transition-state theory on r2SCAN+rVV10 (no better than guessing on published processes) gives the initial uptake of bis(cyclopentadienyl)ruthenium with no inhibitor on bare Ru(0001) versus α-cristobalite SiO2(101) with 4.9 NH2 per nm² (precursor at 10 Pa) (remark: this method missed its lab check on sticking probabilities; first steps on ideal surfaces, not a film's selectivity; the slab has a lower form; this approach missed its lab check on selectivity; uptake on Ru(0001) may be too high; uptake on aminated cristobalite may be too high) a log10 of the uptake rate on Ru(0001) over that on aminated cristobalite (150 °C) of 26.1, a log10 of the uptake rate on Ru(0001) over that on aminated cristobalite (250 °C) of 21.1 and a log10 of the uptake rate on Ru(0001) over that on aminated cristobalite (350 °C) of 18.0.